compound & space group & functional & isochoric specific heat at 298 K [J/(g K)] \\
\hline
BaSi$_{2}$P$_{2}$ & No. 105 & r²SCAN & 0.421 \\
RbAg$_{2}$FeV$_{2}$O$_{8}$ & No. 147 & r²SCAN+U & 0.469 \\